r²SCAN+rVV10 gives amorphous Si2N2O with 1.7 NH2, 3.4 OH and 3.4 NH per nm², after adsorbing 3.4 HF per nm² (simulation cell with a 1.18 nm² cross-section parallel to the surface) (remark: a rebuilt layer, which a real surface needn't reach; one patch of a glass that a learned potential made; the starting surface has a lower form) a mean Bader charge before the modification (lifted surface Si bonded to 1 F of the added atoms) of 3.25 e and a mean Bader charge after the modification (lifted surface Si bonded to 1 F of the added atoms) of 3.30 e.

DD-r²SCAN gives the vacancy-Y pair (V_O–Y_La) in hexagonal lanthana (ground-state configuration in each charge state) (remark: not checked against measurements) a relaxation volume (charge +1, Fermi level at the valence band top) of -2.2 Å³ and a relaxation volume (charge +1, Fermi level at the conduction band bottom) of -1.7 Å³.

rev-vdW-DF2 predicts that an ordered monolayer of the amine C6H7N (R-NH2 → RNH2*, R = phenyl) on bare Re(0001) (5.08 molecules per nm², 2 per cell) (remark: this kind of calculation missed its lab check; such tilts were far too large; not every molecule is bonded to the surface) has a mean tilt of the tails from the surface normal of 41 degrees.

GGA-PBEsol gives In randomly substituted for Ru in ruthenium metal (Ru) in P6_3/mmc (c = 3.1/100 per lattice site) a shortest distance from In to the nearest In of 2.74 Å, a shortest distance from In to the nearest Ru of 2.66 Å and a shortest distance from Ru to the nearest Ru of 2.51 Å.

HSE06 ΔSCF on r²SCAN geometries predicts that an In atom (with a share of the trapped electrons; neighbours O at 2.15, 2.17 and 2.23 Å; nearest metal In at 2.86 Å; 3.82 Å from the defect) at interstitial H (charge -1; as a hydroxyl; nearest metals Ga at 2.5 Å, Ga at 2.6 Å, Ga at 2.8 Å, Ga at 3.0 Å and Ga at 3.2 Å) in a-InGaO (In:Ga = 1:5) (remark: not checked against measurements; a learned potential made the glass; metals trap two of the electrons, and in HSE06 such forms are almost never as stable as charge +1; includes a lasting rearrangement of the glass; without the cell's charged background, about 0.2 eV higher per unit of positive charge) has a core-level In 3d binding-energy shift (relative to its element's mean in the defect-free film) of -0.58 eV.

r²SCAN on r²SCAN+rVV10 geometries gives a surface Ir atom (bonded to 9 Ir, and to N of the adsorbate; 0.1 Å above the adsorbate-free surface's top heavy atom; one of 3 alike) beside the adsorbed product of the step Ta(NMe2)5 → Ta(NMe2)4* + NMe2* on clean Ir(111) (adsorbed at an areal density of 0.98/nm²) (remark: the product may have lower forms) a Bader charge of Ir (ground state) of 0.14 e, a Bader charge of Ir (with the core hole, counting its charge) of -0.02 e and a range of the initial-state Ir 4f7/2 shifts over the like atoms (highest less lowest) of 0.24 eV.

r²SCAN+rVV10 gives an O vacancy near the interface of monoclinic HfO2(001) on amorphous SiO2 (2.2 Å into the amorphous SiO2 from interface 1, total charge 0, reaction: among the atoms of Si-Si + HCl, a step that breaks Si-Si and Cl-H and forms Hf-Cl, Hf-O, Si-Cl, Si-O and Si-H) (remark: one path at one site in one model; not checked against measurements) an energy of the initial state relative to the neutral site alone and HCl in the gas of -0.51 eV and an energy of the final state relative to the neutral site alone and HCl in the gas of -2.73 eV.

rev-vdW-DF2 gives the surface step WO(OH)Cl2* + H* → WOCl2* + H2O* on the (110) face of tungsten (remark: this method missed its lab check; the path's real top is probably higher; only an estimate, as no saddle converged; further bonds break past the saddle; the top lies below the separated reactants or products) an activation barrier from the separately adsorbed reactants of 1.18 eV.

r²SCAN on r²SCAN+rVV10 geometries gives the adsorbed product of the step O-H* + SnMe4 → O-SnMe3* + CH4 on hydroxyl-covered wurtzite-type ZnO(0001) bearing 5.6 bridge-bonded OH groups per square nanometer (adsorbed at an areal density of 0.92/nm²) (remark: the slab has an unscreened polarization field; the product may have lower forms) a shift of the vacuum level by the adsorbate (relative to the adsorbate-free surface) of 0.10 eV.

r²SCAN+rVV10//rev-vdW-DF2 gives CH3CHCH2(ads) on RuAl(110) with Al/Ru termination (remark: the same calculation in rev-vdW-DF2 missed its lab check; the slab's lower magnetic state isn't used) an adsorption energy (negative if bound) of -1.55 eV and a formation energy (against CH4(g) and H2(g)) of 1.61 eV.

DD-r²SCAN predicts that the Mg-Mg pair (Mg_Ga–Mg_Ga) in wurtzite gallium(III) nitride (ground-state configuration in each charge state) (remark: not checked against measurements) has a lowest principal value of the elastic dipole (positive if it expands the crystal) (charge -1, Fermi level at the valence band top) of 5.7 eV, a middle principal value of the elastic dipole (positive if it expands the crystal) (charge -1, Fermi level at the valence band top) of 10.3 eV and a highest principal value of the elastic dipole (positive if it expands the crystal) (charge -1, Fermi level at the valence band top) of 10.8 eV.

GGA-PBEsol predicts that Ca hopping between interstitial positions in rutile stannic oxide in P4_2/mnm (path: the lowest for long-range travel along one line, charge +2) (remark: not checked against measurements) has a lowest principal value of the saddle's elastic dipole less the ground state's orientation average (positive if it expands the crystal) of -2.7 eV, a middle principal value of the saddle's elastic dipole less the ground state's orientation average (positive if it expands the crystal) of 0.8 eV and a highest principal value of the saddle's elastic dipole less the ground state's orientation average (positive if it expands the crystal) of 0.8 eV.